Calculated properties

- copper(II) metavanadate (CuV$_{2}$O$_{6}$) (space group C2/c, #15): r²SCAN and HSE06 static ε$_{r}$ 9.1
- Ta$_{2}$TiO$_{6}$ (space group P4$_{2}$/mnm, #136): r²SCAN+U and HSE06 static ε$_{r}$ 33.6
- K2Nd2IrO7 (space group R-3c): r²SCAN and HSE06 static ε$_{r}$ 14.8
- Sr$_{2}$AgP$_{2}$O$_{8}$ (space group C2/m, #12): r²SCAN and HSE06 static ε$_{r}$ 7.5